Simulation summary

Task: estimate the ωB97M-V/SMD//B3LYP-D4 with no outer waters result for aqueous [FeCl2(OH)(H2O)2]⁻ (trigonal bipyramidal, quintet).
Answer: IAO partial charge of Fe 1.30 e, mean IAO partial charge on the Cl ligands -0.81 e, net IAO charge on coordinated hydroxide -0.78 e, IAO charge per coordinated H2O (avg.) 0.05 e, maximum hydrogen IAO charge 0.418 e and net spin population (α − β) on Fe 3.73